First-principles data

trigonal GaInN₂ in P3m1, trigonal by MACE-MPA-0+D3(BJ) (machine-learned potential) (remark: without LO-TO splitting) → highest-frequency Γ mode without LO–TO splitting 656 cm-1